Simulation summary

Task: estimate the r2SCAN, from the elastic constants result for PbZn7In16O32 (P-43m).
Answer: polycrystalline longitudinal sound velocity 5.76 km/s, polycrystalline shear wave velocity v_s 2.87 km/s and Debye temperature (T_D) derived from the elastic tensor 407 K

Task: estimate the r2SCAN+rVV10 result for a (101) slab of Mg3TeSe2 (Cc).
Answer: specific surface energy 0.56 J m⁻²

Task: estimate the DFT (r2SCAN) result for a (110) slab of GdNi4In (F-43m).
Answer: vacuum work function 3.98 eV

Q: What does r2SCAN+U+rVV10 give for monocalcium ferrite (Cmcm)?
A: The crystallographic density D_x is 4.82 g/cm³ and the ΔE vs. competing phases is 21 meV/atom.
When CaFe2O4 (Pnma) is measured, the density is 4.68 g/cm³.

Q: What does r2SCAN+rVV10 give for Na15Ba12RhAs16 (P1)?
A: The shear modulus G is 24 GPa and the E is 60 GPa.

Q: What does DD-r2SCANH with spin-orbit coupling give for CsCu3S2 (P-3m1)?
A: The calculated band gap is 3.18 eV.

Task: estimate the DFT (r2SCAN) result for Sr(OH)I (Pnma).
Answer: E_form -2.04 eV/atom

Q: What does r2SCAN+rVV10 give for La3Co2Sn7 (Cmmm)?
A: The maximum atomic magnetic moment μ_max is 0.65 μB, the saturation magnetization is 0.05 T and the absolute DOS spin polarization at E_F is 26 %.

Q: What does DFT (r2SCAN) give for La3Cu4 (Immm)?
A: The E_form is -0.16 eV/atom.

Q: What does DFT (r2SCAN) give for Ac2Sb3O9H3 (Pnma)?
A: The cell volume per atom is 14.6 Å3/atom.

Task: estimate the r2SCAN+rVV10 result for a (10-1) slab of LaBi3Te6 (P21/m).
Answer: VBM depth below vacuum 4.46 eV

Q: What does DFT (r2SCAN) give for a (10-10) slab of molybdenum mononitride (P63/mmc)?
A: The specific surface energy is 2.22 J m⁻².